HfZrO4 in Pc, monoclinic, substitutional carbon on the oxygen site, polar orthorhombic phase, Hf and Zr in alternate (001) planes, charge -1, spin 1/2, on the O site with 2 Hf and 2 Zr at a mean 2.19 Å, about C1 symmetry, nucleus: O with 2 Zr at 2.13 to 2.25 Å and 2 Hf at 2.15 to 2.27 Å, 2.53 Å from the atom with the most spin by r2SCAN on HSE06 geometries (remark: this charge is never the stable one; in a test radical the isotropic part was over 25% off the all-electron value) => ¹⁷O isotropic hyperfine coupling constant -36.1 MHz, oxygen-17 anisotropic hyperfine constant b, defined by A∥ = a + 2b -10.7 MHz
monoclinic HfO2, substitutional phosphorus on the hafnium site, charge 0, spin 1/2, about C1 symmetry, nucleus: O with 3 Hf at 2.06 to 2.16 Å, 2.76 Å from the atom with the most spin by r2SCAN on HSE06 geometries (remark: this charge is never the stable one; in a test radical the isotropic part was over 25% off the all-electron value) => ¹⁷O isotropic hyperfine coupling constant -16.5 MHz, oxygen-17 anisotropic hyperfine constant b, defined by A∥ = a + 2b -4.24 MHz
quartz (SiO2) in P3221, trigonal, oxygen interstitial paired with an oxygen interstitial, charge +1, spin 1/2, about C2 symmetry, nucleus: O with 2 Si at 1.64 Å, 2.08 Å from the atom with the most spin, mean of 2 alike by r2SCAN on HSE06 geometries (remark: in a test radical the isotropic part was over 25% off the all-electron value) => ¹⁷O isotropic hyperfine coupling constant 2.27 MHz, oxygen-17 anisotropic hyperfine constant b, defined by A∥ = a + 2b 3.32 MHz
α-Al2O3 in R-3c, Y on Al's site, charge +1, spin 1/2, about C1 symmetry, nucleus: O with 4 Al at 1.87 to 2.01 Å, 2.49 Å from the atom with the most spin by r2SCAN on HSE06 geometries (remark: in a test radical the isotropic part was over 25% off the all-electron value) => ¹⁷O isotropic hyperfine coupling constant -15.9 MHz, oxygen-17 anisotropic hyperfine constant b, defined by A∥ = a + 2b -18.5 MHz
monoclinic ZrO2 in P21/c, N on O's site next to interstitial H, charge -1, spin 1/2, on the O site with 3 Zr at a mean 2.09 Å, about C1 symmetry, nucleus: O with 4 Zr at 2.14 to 2.28 Å, 2.21 Å from the atom with the most spin by DD-PBE0 on HSE06 geometries (remark: this charge is never the stable one) => ¹⁷O isotropic hyperfine coupling constant 1.54 MHz, oxygen-17 anisotropic hyperfine constant b, defined by A∥ = a + 2b -5.36 MHz, C_Q(¹⁷O) -0.34 MHz, spin-up minus spin-down electron count in the atom's Voronoi cell 0.067 electrons
InGaZnO4 in P2/m, Mn on Ga's site, Ga and Zn ordered in rows, charge +2, spin 1, about Cs symmetry, nucleus: O with 1 Mn at 1.67 Å and 2 Zn at 2.12 Å, 1.67 Å from the atom with the most spin by r2SCAN on HSE06 geometries (remark: in a test radical the isotropic part was over 25% off the all-electron value) => ¹⁷O isotropic hyperfine coupling constant -4.79 MHz, oxygen-17 anisotropic hyperfine constant b, defined by A∥ = a + 2b -12.1 MHz
beta-Ga2O3, substitutional carbon on the oxygen site paired with substitutional carbon on the oxygen site, charge -1, spin 1/2, on the O site with 3 Ga at a mean 1.87 Å and the O site with 3 Ga at a mean 1.87 Å, about C2h symmetry, nucleus: O with 3 Ga at 1.83 to 1.96 Å, 3.18 Å from the atom with the most spin, mean of 4 alike by PBEsol on HSE06 geometries => ¹⁷O isotropic hyperfine coupling constant -0.45 MHz, oxygen-17 anisotropic hyperfine constant b, defined by A∥ = a + 2b -1.17 MHz, C_Q(¹⁷O) 4.94 MHz, spin-up minus spin-down electron count in the atom's Voronoi cell 0.007 electrons